gaseous SiH2(PH3), name: dihydrido(phosphine)silicon
functional: ωB97M-V//ωB97X-D3(BJ)
contribution of silicon 3p atomic orbitals to the molecular orbital holding the excess electron in the dissociated anion: 93 %
contribution of phosphorus 3p atomic orbitals to the molecular orbital holding the excess electron in the dissociated anion: 5 %
RMS radius of the excess-electron orbital in the fragmented anion: 2.2 Å